r²SCAN run on sodium tin phosphide (Na8SnP4) [Fd-3m] finished: highest phonon frequency ω_max = 314 cm^-1, highest LO phonon frequency at Γ = 314 cm^-1, ⟨ω_ph⟩ = 165 cm^-1, Debye temperature from the mean phonon frequency = 316 K, width of the widest forbidden frequency range between phonon bands = 26 cm^-1, phonon zero-point energy E_ZP = 30.6 meV atom⁻¹